Calculated properties

Within HSE, Na2SrSeS (P-3m1) ((2,2) superlattice) is found to have an effective mass of electrons of 0.26 m0.